compound	space group	functional	average volume per atom [Å^3/atom]
Sr2Au2HfSe5	C2/m	DFT-PBEsol	24.7
BaCu2Sn	R-3m	r2SCAN+SOC	24.8